Ga2B2N3As (space group Pmm2), at 1 GPa by DFT (LDA) -> volume 13 Å³ per atom
BaZrSb6 (space group C2/m), -2.4% biaxial strain in the (001) plane by PET-MAD-S 1.6 (machine-learned potential) -> volume 31 Å³ per atom
YPbPS (space group P4/mmm), -3% biaxial strain in the (001) plane by DFT-PBE -> computed band gap 0.0 eV
half-Heusler LiMgBi (space group F-43m) by vdW-DF-cx -> volume 26 Å³ per atom